formula	space group	case	theory	total magnetic moment per atom [Bohr magnetons per atom]
AlCu3Ti2	P63/mmc	(10-10)-oriented surface, 12.8 Å film	r²SCAN	0.50
FeCuCa2O3Se	P4/nmm	(100)-oriented surface, 7.6 Å film	HSE03	0.62
MnPdPt3Zn3	Pmmm	-	LDA	0.55
AlB2-type chromium diboride	-	(11-20)-oriented surface, 5.9 Å film	PBEsol	0.12